Compound, Symmetry, Case, Method, Remark, Result
Bi2SiO5, Cmc21, "neutral Bi vacancy, Bi-rich", DFT (r2SCAN), -, unrelaxed formation energy 8.96 eV; change of net moment 1 μB
La2CrO6, C2/c, "(310) facet, outermost layer O, subsurface 4 O, from the bulk band edges", hybrid DFT (HSE06), -, electron affinity 4.13 eV
CeAu4Si2, Cmmm, "(110) facet, outermost layer a half-occupied layer of Ce, subsurface Au", DFT (r2SCAN), -, outer atoms move out from slab middle (Ce) -0.24 Å
orthorhombic lutetium molybdate, -, "Mo-site Nb, on the 8d position, fractional coordinates 0.14, 0.39, 0.38", r²SCAN with HSE06 band edges, -, zero phonon line (electron capture at charge 0) 3.46 eV; relaxation energy (electron capture at charge 0) 1.03 eV; mean phonon energy (electron capture at charge 0) 62 meV; lower bound on the Huang Rhys factor (electron capture at charge 0) 16.7; classical barrier to nonradiative capture (electron capture at charge 0) 1.42 eV; emission peak if radiative (electron capture at charge 0) 2.42 eV
HfGe2O6, C2/c, "(100) surface, ending in O over Ge, O and O", DFT (r2SCAN), -, surface energy 0.95 J/m2
Cu2ZnSiSe2.5S1.5, Pmn21, random alloy, hybrid DFT (HSE06), -, calculated band gap with spin-orbit coupling 1.97 eV; calculated gap bowing 0.29 eV
beta-gallium oxide, C2/m, pair made of Ga-site Li and O-site C, hybrid DFT (HSE06), C_O–Li_Ga(+4) has rearranged away from the named sites; C_O(+5) may not be converged, binding energy (positive if they attract) (Fermi level at the host's own trapped hole's level) 6.00 eV
Zn0.875Cu0.125O, P6_3mc, randomly substituted solid solution, DFT (r2SCAN), -, volume 11.8 Å³/atom